Compound & Symmetry & Theory & Bader partial charge averaged over Ni sites [e] & Bader partial charge averaged over Ti sites [e] & Bader partial charge averaged over S sites [e] \\
\hline
Ni4TiS4 & I-42m, no. 121 & DFT (r2SCAN) & 0.44 & 1.54 & -0.82 \\